We ran SevenNet-l3i5 (machine-learned potential) on NaSrIrH6 (F-43m) and found that its shear modulus (Hill average) is 15.22 GPa, its Young's modulus (Hill average) is 40.73 GPa, its elastic constant C11 is 62.99 GPa, its elastic constant C12 is 31.37 GPa, its elastic constant C44 is 14.84 GPa and its Poisson's ratio (Hill average) is 0.338.

Experiment gives unstrained Nb (bc cubic, Im-3m) a density of 8.57 g/cm³ (293 K). We ran r²SCAN on omega-columbium (P6/mmm, #191) (uniaxial strain ε = +1.5% along [1-100]) and found that its lattice constant a is 4.931 Å, its lattice constant c is 2.661 Å, its density is 8.353 g/cm³, its mean distance to the nearest neighbour is 2.661 Å, its shortest distance from Nb to its first shell of neighbours is 2.661 Å and its longest distance from Nb to its first shell of neighbours is 3.158 Å.